{"compound": "(010)-oriented Ge₂Sc₂SeTe₄ surface", "space_group": "Cm, No. 8", "system": "5.8 Å thin film", "method": "PBEsol", "surface energy [J/m2]": 0.21}
{"compound": "Ta₂VS₆", "system": "two-dimensional crystal", "method": "PBEsol", "total magnetic moment per atom [μ_B/atom]": 0.13}
{"compound": "(112̄0)-oriented InGaAlAs₃ surface", "space_group": "P3m1, No. 156", "system": "6.2 Å thin film", "method": "r²SCAN", "average nearest-neighbor distance ⟨d_NN⟩ [Å]": 2.470, "vertical distance between the film's topmost and bottommost nuclei [Å]": 4.862, "minimum interatomic distance [Å]": 2.420}
{"compound": "(101)-oriented Co₂NiSi₆ surface", "space_group": "I4/mmm, No. 139", "system": "14.8 Å thin film", "method": "PBEsol", "remark": "doubtful: it includes the strain energy of another functional's geometry", "surface energy [J/m2]": 1.94}
{"compound": "Ni₂Cl₃Br", "space_group": "C2/m, No. 12", "method": "LDA", "volume per atom [Å^3/atom]": 19.3}
{"compound": "(112̄0)-oriented Cd₂PI surface", "space_group": "P3m1, No. 156", "system": "6.5 Å thin film", "method": "PET-MAD-S 1.6 (machine-learned potential)", "surface energy [J/m2]": 0.31}
{"compound": "CdI2-type MgCl₂", "system": "neutral Cl vacancy defect (VCl), +1% biaxial strain in the (0001) plane, 27-atom supercell", "method": "rVV10", "total magnetization of the cell [μ_B]": 1, "max. atomic spin moment m_s [μ_B]": 0.034}
{"compound": "W₃Ag", "space_group": "Pm3̄m, No. 221", "system": "neutral W-on-Ag antisite (WAg), supercell size: 32 atoms", "method": "PBEsol", "mean radial displacement of the defect's first coordination shell (positive outward) [Å]": 0.016, "maximum host-atom displacement [Å]": 0.016}
{"compound": "BP", "system": "two-dimensional crystal", "method": "r2SCANh", "CBM depth below vacuum [eV]": 4.01}
{"compound": "SnGeH", "system": "sheet, with Br for the outermost H", "method": "PBEsol", "remark": "doubtful: the gap is so narrow that the bands may be crossed or inverted", "calculated bandgap [eV]": 0.12}
{"compound": "(001)-oriented CdCl₂ surface", "space_group": "Pnnm, No. 58", "system": "3.9 Å thin film", "method": "rSCAN", "CBM depth below vacuum [eV]": 4.30}
{"compound": "NaLi₃AgCl₃Br₂", "space_group": "Imm2, No. 44", "method": "PBE0", "remark": "doubtful: it includes the strain energy of another functional's geometry", "mixing energy relative to Na₄AgCl₃Br₂ and Li₄AgCl₃Br₂ in the Immm structure [meV atom⁻¹]": 14.18}
{"compound": "Sn₂GeSSe₅", "space_group": "Cm, No. 8", "method": "r²SCAN", "effective mass of electrons [mₑ]": 0.36}
{"compound": "wurtzite CdS", "space_group": "P6₃mc, No. 186", "system": "neutral Cd vacancy defect (VCd), 36-atom cell, S-rich growth conditions", "method": "r²SCAN", "remark": "doubtful: it includes the strain energy of another functional's geometry", "defect formation energy [eV]": 2.80}
{"compound": "Zr₃S₄Se₂", "space_group": "C2/m, No. 12", "system": "two-dimensional crystal, 2 layers thick", "method": "PBE+D3(BJ)", "ionisation energy [eV]": 5.92}
{"compound": "HfZrC₂", "space_group": "P4/mmm, No. 123", "system": "neutral Hf vacancy defect (VHf), 32-site supercell, all Δμ = 0 relative to the elemental phases", "method": "PET-MAD-S 1.6 (machine-learned potential)", "defect formation energy [eV]": 9.17}